Formula; System; Functional; Remark; Ground-state intrinsic atomic orbital charge q_IAO of N [e]
Si₃N₄ on the polar planes of Al₀.₂₅Ga₀.₇₅N; "N atom (bonded to 3 Si at 1.73 to 1.88 Å; 3.5 Å from the defect's centre; 3.7 Å into the amorphous Si3N4 from the interface at the metal face (0001) of Al0.25Ga0.75N) at an N vacancy (charge -1; 5.3 Å into the amorphous Si3N4 from the interface at the N face (000-1) of Al0.25Ga0.75N) in a stack"; HSE06; one small model of the interface; -1.09